Computed values

Crystal  Functional  Remark  Segregation energy from its most stable site in bulk Al (negative if bound) [eV]
diffusion of Ti along the boundary of a Σ7 (321)[$\bar{1}$11] symmetric tilt bicrystal of fcc Al  RPBE  the same calculation in r2SCAN missed its lab check; metastable, as the host can rebuild around the defect  0.01